Simulation summary

Within DFT-LDA, rhombohedral Hf1 N2 Zn1 (#166) is found to have an enthalpy of formation of -1.4 eV/atom. K2CaZrS4 (P2/m) was studied in Hartree-Fock, where its average volume per atom equals 27 Å^3/atom. Within DFT (r2SCAN), rhombohedral Al1 Ga3 P2 Sb2 (#160) (ε_[112̄0] = -2.4%, uniaxial) is found to have an average volume per atom of 24 Å^3/atom. Within DFT (PBEsol), monoclinic Cu2 S3 Se1 Si1 Zn1 (#8) (remark: doubtful) is found to have a ⟨ε∞⟩ of 8.308 and an orientationally averaged refractive index in the long-wavelength limit of 2.882. Within hybrid DFT (HSE06), Mn2OsSn (F-43m) (on the lattice of Mn2FeSn) (remark: without LO-TO splitting) is found to have a highest Γ-point phonon frequency of 213 cm-1. Within HSE06+BSE, hexagonal Cs1 Li1 Se1 (#187) (at the lattice parameters of CsLiS) is found to have a real part of the complex refractive index at 589 nm with excitonic effects of 2.311. Experimentally, GaP0.75As0.25 (alloy, F-43m) has a band gap of 2.12 eV (300 K, indirect, single-crystal epitaxial film, optical measurement). orthorhombic As1 Ga4 P3 (#38) was studied in hybrid DFT (HSE06), where its calculated VBM–CBM gap equals 2.1 eV. Ru (R-3m) was studied in PET-OMat-S (machine-learned potential) (remark: without LO-TO splitting), where its highest Γ-point phonon frequency equals 247 cm-1. tetragonal K2 Se4 Ta1 Tl1 (#121) was studied in DFT (r2SCAN), where its static k value equals 12. Within DFT-LDA, monoclinic Ca3 Pb1 Sn2 Te6 (#12) is found to have an average volume per atom of 31 Å^3/atom. tetragonal Ca4 O1 P1 Sb1 (#107) was studied in DFT (r2SCAN), where its average volume per atom equals 24 Å^3/atom. Zr4CdGa (I422) was studied in r²SCAN+SOC, where its near-Fermi-level density of states (DOS, window half-width ≈ 0.2 eV) equals 1.019 states/eV per atom. monoclinic Ca1 I1 In1 O2 (#12) was studied in r²SCAN+D3(BJ)-ATM, where its average volume per atom equals 20 Å^3/atom. Within PET-MAD-S 1.6 (machine-learned potential), tetragonal bismuth oxytelluride (#139) (ε_[001] = +3%, uniaxial) is found to have a lowest q = 0 optical phonon frequency ν_opt (minus sign if imaginary) of 18.95 cm-1. tetragonal lithium cyanamide (#139) was studied in GW (G0W0@PBE), where its calculated minimum direct energy gap equals 5.909 eV. monoclinic Ba2 Pb1 S1 Sr1 Te3 (#6) was studied in PET-MAD-S 1.6 (machine-learned potential), where its average volume per atom equals 37 Å^3/atom.